Computed values

compound & symmetry & system & theory & remark & substitution energy [eV] \\
\hline
Ge2Si3 & C2/m & Ga substituting for Ge (next to 1 Ge and 3 Si), 1 in 12 & r2SCAN meta-GGA & doubtful & 0.4 \\